Simulation summary

When MnFe2Pd2Ni7 (space group P4mm) ((001) plane strained biaxially by +2%) is calculated with PET-OMat-S (machine-learned potential), the energy relative to the unstrained cell is 5.772 meV/atom and the mean in-plane stress, positive in tension is 3.723 GPa.
When HfNiGeSi (space group Pmn21) ((010) plane strained biaxially by +2.4%) is calculated with SevenNet-0 (machine-learned potential) (remark: doubtful: it relaxed to a cell whose proportions differ from the given one's by over 8%), the energy relative to the unstrained cell is 7.875 meV/atom and the mean in-plane stress, positive in tension is 3.235 GPa.
We ran PET-OMAD-S (machine-learned potential) on Sb2AsPO10 (space group C2) (-2.25% uniaxial strain along [001], other dimensions held) and found that its energy relative to the unstrained cell is 4.593 meV/atom and its uniaxial stress, positive in tension is -5.047 GPa.
We ran PET-MAD-S 1.6 (machine-learned potential) on FeNiB2 (space group Pmn21) (+4.5% [001]/[010] shear strain) and found that its energy relative to the unstrained cell is 5.453 meV/atom and its shear stress is 5.030 GPa.
When SnSiC2 (space group P-4m2) (-0.5% biaxial strain in the (100) plane) is calculated with DFT-LDA, the energy relative to the unstrained cell is 0.895 meV/atom and the mean in-plane stress, positive in tension is -2.169 GPa.
When Ca3Zr3Sn2C2 (space group P-4m2) ((100)-plane biaxial strain: +1%, cell clamped out of plane) is calculated with SevenNet-0 (machine-learned potential), the energy relative to the unstrained cell is 2.346 meV/atom and the mean in-plane stress, positive in tension is 1.709 GPa.
When SrPt2As2 (space group P4/nmm) (-1.6% biaxial strain in the (100) plane) is calculated with GGA-PBEsol (remark: doubtful), the energy relative to the unstrained cell is 4.737 meV/atom.
When half-Heusler TiNiSn ((001) plane strained biaxially by +0.75%) is calculated with rev-vdW-DF2, the energy relative to the unstrained cell is 1.474 meV/atom and the mean in-plane stress, positive in tension is 1.768 GPa.
When SiO2 (space group Pna21) (uniaxial ε_[010] = +3.6%, ε⊥ = 0) is calculated with non-SCC DFTB (tight binding), the energy relative to the unstrained cell is 2.705 meV/atom and the uniaxial stress, positive in tension is 1.741 GPa.
We ran r²SCAN on InAlGa2N3P (space group Pm) (-1% biaxial strain in the (001) plane) and found that its energy relative to the unstrained cell is 2.627 meV/atom and its mean in-plane stress, positive in tension is -2.949 GPa.
We ran GGA-PBE on In3V3N8 (space group Pm) ((001) plane strained biaxially by +1.2%) and found that its energy relative to the unstrained cell is 1.988 meV/atom and its mean in-plane stress, positive in tension is 1.855 GPa.
We ran PET-MAD-S 1.6 (machine-learned potential) on KCoNiIn9 (space group P-6m2) (+2.4% biaxial strain in the (10-10) plane, other dimensions held) and found that its energy relative to the unstrained cell is 9.254 meV/atom and its mean in-plane stress, positive in tension is 2.478 GPa.
We ran SevenNet-0+D3(BJ) (machine-learned potential) on Ga4P2AsSb (space group Pmm2) (+2% biaxial strain in the (100) plane) and found that its energy relative to the unstrained cell is 6.199 meV/atom and its mean in-plane stress, positive in tension is 2.211 GPa.
When Al3NPAs (space group P3m1) ((0001)-plane biaxial strain: +2%, cell clamped out of plane) is calculated with GGA-PBE, the energy relative to the unstrained cell is 8.631 meV/atom and the mean in-plane stress, positive in tension is 3.758 GPa.
We ran GGA-PBEsol on ordered In0.6Ga0.4Sb (space group R3m) ((0001) plane strained biaxially by -1.5%) and found that its energy relative to the unstrained cell is 4.462 meV/atom and its mean in-plane stress, positive in tension is -1.488 GPa.
We ran GGA-PBE on a nanosheet of MoS2 (uniaxial Δa/a0 = -0.5%, with a the shortest lattice vector) and found that its energy relative to the unstrained cell is 0.353 meV/atom and its uniaxial stress, positive in tension is -0.636 N/m.
When β-Ga2Se3 (space group Cc) ((100) plane strained biaxially by -0.5%) is calculated with GGA-PBE, the energy relative to the unstrained cell is 0.453 meV/atom and the mean in-plane stress, positive in tension is -0.369 GPa.
When ordered GaAs0.75Sb0.25 (space group R3m) ((0001) plane strained biaxially by -1.6%) is calculated with DFT-LDA, the energy relative to the unstrained cell is 5.819 meV/atom and the mean in-plane stress, positive in tension is -2.532 GPa.
We ran rigid-ion Morse (force field) on Mg2ZnO3 (space group I4/mmm) (+1.5% biaxial strain in the (001) plane, other dimensions held) and found that its energy relative to the unstrained cell is 5.059 meV/atom and its mean in-plane stress, positive in tension is 5.496 GPa.
We ran GGA-PBEsol on WSi3O8 (space group C2) (+1% uniaxial strain along [001]) and found that its energy relative to the unstrained cell is 0.246 meV/atom and its uniaxial stress, positive in tension is 0.746 GPa.
We ran GGA-PBEsol on La2ScAlO6 (space group R-3) ([1-100] axis strained uniaxially by +0.5%) and found that its energy relative to the unstrained cell is 0.178 meV/atom and its uniaxial stress, positive in tension is 1.167 GPa.
When w-BN (space group P63mc) (-3% biaxial strain in the (10-10) plane) is calculated with non-SCC DFTB (tight binding), the energy relative to the unstrained cell is 28.97 meV/atom and the mean in-plane stress, positive in tension is -26.36 GPa.
We ran GGA-PBEsol on Cs2AgBiBr6 (space group P4/mmm) ([100] axis strained uniaxially by +3%) and found that its energy relative to the unstrained cell is 3.782 meV/atom and its uniaxial stress, positive in tension is 1.183 GPa.
We ran PET-MAD-S 1.6 (machine-learned potential) on a sheet of InGaSe3 (-1% uniaxial strain in its plane, at right angles to a shortest lattice vector) and found that its energy relative to the unstrained cell is 0.568 meV/atom and its uniaxial stress, positive in tension is -0.714 N/m.